Simulation summary

With HSE06, we obtain for Sb_S (next to 3 Ga) in ordered In0.5Ga0.5S0.5Se0.5 (P3m1) (x_Sb = 25%) (remark: doubtful: a missing or small moment may come from starting with too little spin, or none) a calculated ε(lowest unoccupied) − ε(highest occupied) of 0.000 eV, a total magnetic moment per cell of 0.000 μB and a largest atomic spin magnetic moment of 0.000 μB.